Ta4Ca3O12 (Im-3m) was studied in r2SCAN meta-GGA, where its total magnetic moment per atom equals 0.00 μ_B/atom. polar orthorhombic HfO2 (Pca21) was studied in crystal optics for second-harmonic generation (r²SCAN's bands, shifted to HSE06's gap), where its minimum phase-matchable second-harmonic wavelength λSH equals 435 nm, its birefringence (λ = 1064 nm) equals 0.046 and its walk-off angle ρ for the best phase-matched direction at 1064 nm equals 1.0 °.